According to r2SCAN, PtZr6N4 [Cmcm] has a plasma energy ħω_p of 3.25 eV, a root-mean-square Fermi velocity of 3.90 ×10⁵ m/s, a ρ0 × λ of 20.0 ×10⁻¹⁶ Ω m², a plasma frequency along the direction where it is lowest of 2.49 eV, a largest principal plasma frequency of 4.05 eV and a resistivity–mean free path product along the best axis of 13.1 ×10⁻¹⁶ Ω m².

According to r2SCAN, monoclinic AuZn₁₁In [C2/m] has a plasma energy ħω_p of 6.67 eV, a root-mean-square Fermi velocity of 9.89 ×10⁵ m/s, a ρ0 × λ of 11.8 ×10⁻¹⁶ Ω m², a plasma frequency along the direction where it is lowest of 6.51 eV, a largest principal plasma frequency of 6.77 eV and a resistivity–mean free path product along the best axis of 11.2 ×10⁻¹⁶ Ω m².

At the r2SCAN level, tetragonal CaLa₂Sn [P4/mmm] shows a plasma energy ħω_p of 3.48 eV, a root-mean-square Fermi velocity of 3.83 ×10⁵ m/s, a ρ0 × λ of 16.6 ×10⁻¹⁶ Ω m², a plasma frequency along the direction where it is lowest of 2.69 eV, a largest principal plasma frequency of 3.82 eV and a resistivity–mean free path product along the best axis of 14.1 ×10⁻¹⁶ Ω m².

At the r2SCAN level, tetragonal Sr₂ZnGa₄Ge₃ [P4̄m2] shows a plasma energy ħω_p of 5.18 eV, a root-mean-square Fermi velocity of 9.99 ×10⁵ m/s, a ρ0 × λ of 19.7 ×10⁻¹⁶ Ω m², a plasma frequency along the direction where it is lowest of 1.24 eV, a largest principal plasma frequency of 6.29 eV and a resistivity–mean free path product along the best axis of 13.6 ×10⁻¹⁶ Ω m².